DFT results

Crystal, Case, Functional, Remark, Result
amorphous In-Ga-Zn oxide (In:Ga:Zn = 3:1:1), "O atom (bonded to 1 In and 2 Ga; 2.50 Å from the defect) at an O vacancy with one H 2.7 Å away (charge -1; as H on metal; the missing O was bonded to 2 In and 1 Ga; the metals nearest to the vacant site are In at 1.5 Å, Ga at 1.7 Å, In at 2.9 Å, Zn at 3.2 Å and In at 3.3 Å)", r2SCAN, "such values missed their lab check; a learned potential made the glass; metals trap two of the electrons, and in HSE06 such forms are almost never as stable as charge +1; includes a lasting rearrangement of the glass", oxygen-17 quadrupolar coupling C_Q 4.49 MHz; ηQ 0.47
non-crystalline In-Ga oxide of metal composition In:Ga = 2:1, "O atom (bonded to 3 In and 1 Ga at 2.00 to 2.29 Å), melt-quench model no. 7, without defects", HSE06 on r2SCAN geometries, "such values missed their lab check; a learned potential made the glass; the sign means little, as η is near 1", oxygen-17 quadrupolar coupling C_Q -2.11 MHz
non-crystalline Ga-Zn oxide of metal composition Ga:Zn = 1:2, "O atom (bonded to 1 Ga and 3 Zn; 2.55 Å from the defect) at an O vacancy holding one H (charge +1; as H on metal; the missing O was bonded to 2 Ga and 1 Zn; nearest metals Zn at 1.9 Å, Ga at 2.0 Å, Ga at 2.4 Å, Zn at 3.2 Å and Ga at 3.3 Å)", HSE06 on r2SCAN geometries, such values missed their lab check; a learned potential made the glass, oxygen-17 quadrupolar coupling C_Q 3.52 MHz
amorphous Ga-Zn oxide (Ga:Zn = 1:5), "O atom (bonded to 4 Zn; to 5 Zn without the defect; 3.02 Å from the defect) at an O vacancy with one H 2.6 Å away (charge -1; as H on metal; the missing O was bonded to 1 Ga and 2 Zn; the metals nearest to the vacant site are Zn at 1.4 Å, Zn at 1.5 Å, Zn at 1.8 Å, Ga at 2.5 Å and Zn at 2.9 Å)", LAK on r2SCAN geometries, "such values missed their lab check; a learned potential made the glass; it may ionize in a larger cell; metals trap two of the electrons, and in HSE06 such forms are almost never as stable as charge +1; the sign means little, as η is near 1", oxygen-17 quadrupolar coupling C_Q -2.69 MHz
non-crystalline Ga-Zn oxide of metal composition Ga:Zn = 5:1, "O atom (bonded to 2 Ga and 2 Zn at 1.91 to 2.12 Å), melt-quench model no. 4, without defects", HSE06 on r2SCAN geometries, such values missed their lab check; a learned potential made the glass, oxygen-17 quadrupolar coupling C_Q -2.43 MHz
non-crystalline In-Zn oxide of metal composition In:Zn = 1:3, "O atom (bonded to 4 Zn; 2.99 Å from the defect) at an O vacancy (charge +2; the missing O was bonded to 1 In and 4 Zn; nearest metals Zn at 2.0 Å, Zn at 2.1 Å, Zn at 2.3 Å, In at 2.4 Å and Zn at 3.0 Å)", r2SCAN, "such values missed their lab check; a learned potential made the glass; includes a lasting rearrangement of the glass; the sign means little, as η is near 1", oxygen-17 quadrupolar coupling C_Q -2.47 MHz; ηQ 0.96
"In-Ga-Zn oxide (amorphous, 2:1:3 metal atomic ratio)", "O atom (bonded to 1 In and 3 Zn; 3.37 Å from the defect) at an O vacancy (charge +2; the missing O was bonded to 1 In, 1 Ga and 2 Zn; nearest metals Zn at 2.1 Å, Zn at 2.3 Å, In at 2.4 Å, Ga at 2.4 Å and Zn at 3.3 Å)", LAK on r2SCAN geometries, such values missed their lab check; a learned potential made the glass, oxygen-17 quadrupolar coupling C_Q 2.47 MHz
non-crystalline In-Zn oxide of metal composition In:Zn = 1:5, "O atom (bonded to 1 In and 3 Zn at 1.99 to 2.15 Å), melt-quench model no. 4, without defects", HSE06 on r2SCAN geometries, such values missed their lab check; a learned potential made the glass, oxygen-17 quadrupolar coupling C_Q -1.95 MHz
"In-Ga-Zn oxide (amorphous, 3:2:1 metal atomic ratio)", "O atom (bonded to 2 In and 2 Ga; 2.00 Å from the defect) at an O vacancy with one H 2.4 Å away (charge -1; as H on metal; the missing O was bonded to 1 In, 1 Ga and 2 Zn; the metals nearest to the vacant site are In at 1.7 Å, In at 1.9 Å, Ga at 2.5 Å, In at 2.5 Å and In at 3.4 Å)", LAK on r2SCAN geometries, "such values missed their lab check; a learned potential made the glass; it may ionize in a larger cell; metals trap two of the electrons, and in HSE06 such forms are almost never as stable as charge +1", oxygen-17 quadrupolar coupling C_Q -4.58 MHz
non-crystalline Ga-Zn oxide of metal composition Ga:Zn = 2:1, "O atom (bonded to 2 Ga and 1 Zn; 2.82 Å from the defect) at an O vacancy (charge +2; the missing O was bonded to 2 Ga and 1 Zn; nearest metals Zn at 1.7 Å, Ga at 2.2 Å, Ga at 2.6 Å, Ga at 3.1 Å and Zn at 3.1 Å)", r2SCAN, such values missed their lab check; a learned potential made the glass; includes a lasting rearrangement of the glass, oxygen-17 quadrupolar coupling C_Q 5.95 MHz; ηQ 0.49
"In-Ga-Zn oxide (amorphous, 2:1:1 metal atomic ratio)", "O atom (bonded to 2 In, 1 Ga and 1 Zn; 2.72 Å from the defect) at an O vacancy with one H 2.6 Å away (charge -1; as H on metal; the missing O was bonded to 2 In and 2 Zn; the metals nearest to the vacant site are Zn at 1.6 Å, In at 1.9 Å, In at 2.1 Å, Zn at 2.5 Å and Zn at 3.5 Å)", r2SCAN, "such values missed their lab check; a learned potential made the glass; metals trap two of the electrons, and in HSE06 such forms are almost never as stable as charge +1", oxygen-17 quadrupolar coupling C_Q -3.03 MHz; ηQ 0.63
amorphous In-Ga oxide (In:Ga = 1:5), "O atom (bonded to 2 In and 1 Ga; 3.59 Å from the defect) at an O vacancy holding one H (charge -1; as H on metal; the missing O was bonded to 1 In and 2 Ga; nearest metals In at 1.8 Å, Ga at 2.0 Å, Ga at 2.2 Å, Ga at 3.3 Å and Ga at 3.5 Å)", LAK on r2SCAN geometries, "such values missed their lab check; a learned potential made the glass; metals trap two of the electrons, and in HSE06 such forms are almost never as stable as charge +1", oxygen-17 quadrupolar coupling C_Q 5.17 MHz
"In-Ga-Zn oxide (amorphous, 1:4:1 metal atomic ratio)", "O atom (bonded to 1 In and 2 Ga; 3.46 Å from the defect) at an O vacancy (charge 0; the missing O was bonded to 1 In and 2 Ga; nearest metals Ga at 1.3 Å, In at 1.9 Å, Ga at 2.0 Å, Zn at 3.3 Å and Ga at 3.4 Å)", LAK on r2SCAN geometries, such values missed their lab check; a learned potential made the glass, oxygen-17 quadrupolar coupling C_Q 5.02 MHz
amorphous In-Ga oxide (In:Ga = 1:2), "O atom (bonded to 2 In and 2 Ga; 2.80 Å from the defect) at an O vacancy (charge +2; the missing O was bonded to 2 In and 1 Ga; nearest metals In at 2.1 Å, Ga at 2.2 Å, In at 2.5 Å, In at 2.9 Å and In at 3.1 Å)", r2SCAN, such values missed their lab check; a learned potential made the glass; includes a lasting rearrangement of the glass, oxygen-17 quadrupolar coupling C_Q 3.25 MHz; ηQ 0.40
"In-Ga-Zn oxide (amorphous, 1:1:4 metal atomic ratio)", "O atom (bonded to 1 In and 2 Ga at 1.83 to 2.18 Å), melt-quench model no. 6, without defects", r2SCAN, such values missed their lab check; a learned potential made the glass, oxygen-17 quadrupolar coupling C_Q 4.27 MHz; ηQ 0.31
non-crystalline In-Zn oxide of metal composition In:Zn = 1:2, "O atom (bonded to 2 In and 2 Zn; 3.16 Å from the defect) at an O vacancy with one H 2.4 Å away (charge -1; as H on metal; the missing O was bonded to 2 In and 2 Zn; the metals nearest to the vacant site are In at 1.8 Å, Zn at 2.2 Å, In at 2.4 Å, Zn at 2.4 Å and Zn at 3.5 Å)", LAK on r2SCAN geometries, "such values missed their lab check; a learned potential made the glass; it may ionize in a larger cell; metals trap two of the electrons, and in HSE06 such forms are almost never as stable as charge +1", oxygen-17 quadrupolar coupling C_Q 1.01 MHz
non-crystalline InGaZnO₄, "O atom (bonded to 2 Ga and 1 Zn; 3.83 Å from the defect) at an O vacancy holding one H (charge -1; as H on metal; the missing O was bonded to 2 In, 1 Ga and 1 Zn; nearest metals In at 1.8 Å, Zn at 1.9 Å, Ga at 2.3 Å, In at 2.6 Å and Zn at 3.0 Å)", r2SCAN, "such values missed their lab check; a learned potential made the glass; it may ionize in a larger cell; metals trap two of the electrons, and in HSE06 such forms are almost never as stable as charge +1", oxygen-17 quadrupolar coupling C_Q 5.68 MHz; ηQ 0.11
"In-Ga-Zn oxide (amorphous, 5:1:6 metal atomic ratio)", "O atom (bonded to 1 In and 3 Zn; 2.69 Å from the defect) at interstitial H (charge -1; as H on metal; nearest metals In at 1.9 Å, In at 2.1 Å, Zn at 2.7 Å, Zn at 2.9 Å and In at 3.1 Å)", LAK on r2SCAN geometries, such values missed their lab check; a learned potential made the glass; usually not the lowest form at this charge, oxygen-17 quadrupolar coupling C_Q 1.66 MHz
amorphous In-Ga oxide (In:Ga = 1:1), "O atom (bonded to 2 In and 1 Ga; 3.86 Å from the defect) at interstitial H (charge -1; as a hydroxyl; nearest metals Ga at 2.3 Å, Ga at 2.6 Å, In at 2.6 Å, Ga at 2.6 Å and In at 2.7 Å)", LAK on r2SCAN geometries, "such values missed their lab check; a learned potential made the glass; metals trap two of the electrons, and in HSE06 such forms are almost never as stable as charge +1; includes a lasting rearrangement of the glass", oxygen-17 quadrupolar coupling C_Q 4.94 MHz
"In-Ga-Zn oxide (amorphous, 1:3:2 metal atomic ratio)", "O atom (of a hydroxyl; neighbours Ga at 1.91 Å (which has 4 O), Ga at 1.94 Å (5 O); H at 0.997 Å; 1.0 Å from the defect) at interstitial H (charge +1; as a hydroxyl; nearest metals Ga at 2.4 Å, Ga at 2.5 Å, Ga at 2.5 Å, Zn at 2.6 Å and In at 3.1 Å)", LAK on r2SCAN geometries, "such values missed their lab check; a learned potential made the glass; the sign means little, as η is near 1", oxygen-17 quadrupolar coupling C_Q -4.98 MHz; ηQ 0.76
"In-Ga-Zn oxide (amorphous, 2:1:2 metal atomic ratio)", "O atom (bonded to 1 In, 1 Ga and 1 Zn; 3.03 Å from the defect) at interstitial H (charge +1; as a hydroxyl; nearest metals Ga at 2.4 Å, Zn at 2.4 Å, Ga at 2.9 Å, Zn at 3.0 Å and In at 3.3 Å)", HSE06 on r2SCAN geometries, such values missed their lab check; a learned potential made the glass, oxygen-17 quadrupolar coupling C_Q -3.72 MHz
non-crystalline Ga-Zn oxide of metal composition Ga:Zn = 1:1, "O atom (bonded to 1 Ga and 3 Zn; to 1 Ga and 2 Zn without the defect; 2.63 Å from the defect) at interstitial H (charge -1; as a hydroxyl; nearest metals Zn at 2.2 Å, Zn at 2.3 Å, Ga at 2.4 Å, Ga at 2.5 Å and Zn at 2.6 Å)", HSE06 on r2SCAN geometries, such values missed their lab check; a learned potential made the glass; metals trap two of the electrons; includes a lasting rearrangement of the glass, oxygen-17 quadrupolar coupling C_Q 2.69 MHz
non-crystalline In-Ga oxide of metal composition In:Ga = 3:1, "O atom (bonded to 3 In; 3.11 Å from the defect) at an O vacancy holding two H (charge 0; as two H on metals; the missing O was bonded to 4 In; nearest metals In at 2.2 Å, In at 2.2 Å, In at 2.2 Å, In at 2.4 Å and In at 3.7 Å)", HSE06 on r2SCAN geometries, such values missed their lab check; a learned potential made the glass, oxygen-17 quadrupolar coupling C_Q 5.01 MHz
non-crystalline In-Zn oxide of metal composition In:Zn = 2:1, "O atom (bonded to 2 In and 1 Zn at 1.93 to 2.12 Å) (the lower in coupling of 2 such), melt-quench model no. 8, without defects", r2SCAN, such values missed their lab check; a learned potential made the glass, oxygen-17 quadrupolar coupling C_Q 3.95 MHz; ηQ 0.55
non-crystalline Ga₂O₃, "O atom (bonded to 3 Ga; to 4 Ga without the defect; 2.30 Å from the defect) at an O vacancy holding one H (charge +1; as H on metal; the missing O was bonded to 3 Ga; nearest metals Ga at 1.9 Å, Ga at 2.1 Å, Ga at 2.1 Å, Ga at 3.0 Å and Ga at 3.2 Å)", HSE06 on r2SCAN geometries, such values missed their lab check; a learned potential made the glass, oxygen-17 quadrupolar coupling C_Q 4.60 MHz
"In-Ga-Zn oxide (amorphous, 1:2:1 metal atomic ratio)", "O atom (bonded to 2 Ga and 1 Zn; 2.48 Å from the defect) at an O vacancy holding two H (charge 0; as two H on metals; the missing O was bonded to 2 In, 1 Ga and 1 Zn; nearest metals Zn at 2.1 Å, In at 2.2 Å, Ga at 2.3 Å, In at 2.4 Å and In at 3.3 Å)", r2SCAN, such values missed their lab check; a learned potential made the glass, oxygen-17 quadrupolar coupling C_Q 4.14 MHz; ηQ 0.85
amorphous In2O3, "O atom (bonded to 4 In at 2.12 to 2.29 Å), defect-free, quenched sample 6", HSE06 on r2SCAN geometries, "such values missed their lab check; a learned potential made the glass; the sign means little, as η is near 1", oxygen-17 quadrupolar coupling C_Q 1.89 MHz
amorphous In-Ga-Zn oxide (In:Ga:Zn = 2:3:1), "O atom (bonded to 2 In and 1 Ga; 3.27 Å from the defect) at an O vacancy holding one H (charge +1; as H on metal; the missing O was bonded to 2 In and 2 Ga; nearest metals Ga at 1.9 Å, In at 2.3 Å, Ga at 2.5 Å, In at 2.8 Å and Ga at 3.6 Å)", HSE06 on r2SCAN geometries, such values missed their lab check; a learned potential made the glass, oxygen-17 quadrupolar coupling C_Q 5.80 MHz
"In-Ga-Zn oxide (amorphous, 1:3:6 metal atomic ratio)", "O atom (bonded to 1 Ga and 3 Zn; 3.27 Å from the defect) at an O vacancy (charge 0; the missing O was bonded to 1 Ga and 2 Zn; nearest metals Zn at 1.3 Å, Ga at 1.6 Å, Ga at 2.8 Å, Zn at 2.9 Å and Zn at 3.4 Å)", HSE06 on r2SCAN geometries, such values missed their lab check; a learned potential made the glass, oxygen-17 quadrupolar coupling C_Q 4.85 MHz
non-crystalline In-Zn oxide of metal composition In:Zn = 1:1, "O atom (bonded to 2 In and 2 Zn; 3.84 Å from the defect) (the higher in coupling of 2 such) at an O vacancy holding two H (charge +2; as one H on metal and a hydroxyl; the missing O was bonded to 3 In; nearest metals In at 1.9 Å, In at 2.3 Å, In at 2.7 Å, Zn at 3.3 Å and Zn at 3.4 Å)", LAK on r2SCAN geometries, such values missed their lab check; a learned potential made the glass; includes a lasting rearrangement of the glass, oxygen-17 quadrupolar coupling C_Q 2.82 MHz
"In-Ga-Zn oxide (amorphous, 10:1:1 metal atomic ratio)", "O atom (bonded to 4 In; 3.06 Å from the defect) at an O vacancy (charge 0; the missing O was bonded to 3 In; nearest metals In at 2.1 Å, In at 2.2 Å, In at 2.8 Å, In at 3.6 Å and In at 3.6 Å)", r2SCAN, such values missed their lab check; a learned potential made the glass; it may ionize in a larger cell; includes a lasting rearrangement of the glass, oxygen-17 quadrupolar coupling C_Q 2.99 MHz; ηQ 0.54
"In-Ga-Zn oxide (amorphous, 4:1:1 metal atomic ratio)", "O atom (bonded to 2 In, 1 Ga and 1 Zn at 1.83 to 2.62 Å), melt-quench model no. 7, without defects", HSE06 on r2SCAN geometries, "such values missed their lab check; a learned potential made the glass; the sign means little, as η is near 1", oxygen-17 quadrupolar coupling C_Q -4.00 MHz